| Compound | System | Theory | Result |
|---|---|---|---|
| In4Te2SeS | sheet, +1.5% uniaxial strain along a shortest lattice vector, other dimensions held | HSE06@PBE | calculated E_g^dir 1.551 eV |
| GeSc2Se2Te2 | two-dimensional (2D) nanosheet | r²SCAN | density of electronic states g(E) within roughly 0.2 eV on either side of the Fermi level 0.232 states/eV per atom |